Crystal; Space group; System; Functional; Spin polarisation near the Fermi level [%]; Largest spin moment on one atom [μB]
trigonal VGeSe4; P-3m1, trigonal; 1 + 1 superlattice; optB86b-vdW; 34.37; 0.993